DFT results

Task: estimate the GGA-PBE result for NbMoN in P4/nmm.
Answer: mean atomic volume 12.5 Å³/atom

Task: estimate the r2SCAN+U result for Mn<sub>3</sub>Ta<sub>6</sub>O<sub>11</sub> in P-3m1.
Answer: density ρ 10.06 g/cm^3 and energy above the lowest-energy combination of other phases 98 meV per atom

Task: estimate the r²SCAN result for FeThO3F2 in C2/c.
Answer: maximum magnetic moment on an individual atom 3.08 μB, magnetisation μ<sub>0M</sub> 0.00 T and FM stabilisation energy against the most favourable competing order -1 meV per magnetic atom

Q: What does r²SCAN give for Cu<sub>3</sub>MnFeS<sub>4</sub> in I-42m?
A: The formation energy from the elements is -0.50 eV per atom.

Task: estimate the HSE result for Hg<sub>3</sub>BeTe<sub>2</sub>Cl<sub>4</sub> in Cc.
Answer: computed minimum vertical gap between the valence and conduction bands 3.54 eV

Q: What does GW (G₀W₀@r2SCAN) give for hexagonal Na3P in P63/mmc (start: r²SCAN)?
A: The computed energy band gap is 1.57 eV.

Task: estimate the r2SCAN+D4 result for NpOF3 in R3m.
Answer: mean atomic volume 15.9 Å³/atom

Q: What does r2SCAN+rVV10 give for TaW4S in P4/nmm?
A: The magnetization M is 0.00 μ_B/atom.

Task: estimate the r²SCAN result for β-Sn in I41/amd.
Answer: density ρ 7.15 g/cm^3, atomization energy per atom 3.13 eV per atom and density of states at the Fermi level 0.44 per eV per atom
In the lab, it shows a density of 7.31 g/cm³ (β (white), 293 K) and a cohesive energy of 302.1 kJ/mol (enthalpy of atomization at 298 K).

Q: What does r2SCAN+rVV10 give for BaCdS<sub>2</sub> in Pnma?
A: The formation energy from the elements is -1.63 eV per atom.

Q: What does r²SCAN give for C15 NbCr<sub>2</sub>?
A: The density ρ is 7.92 g/cm^3, the energy above the lowest-energy combination of other phases is 151 meV per atom, the atomization energy per atom is 4.32 eV per atom and the density of states at the Fermi level is 0.99 per eV per atom.
When it is measured, the density is 7.76 g/cm³.

Task: estimate the HSE result for TiBAsO<sub>6</sub> in Fdd2.
Answer: mean atomic volume 14.8 Å³/atom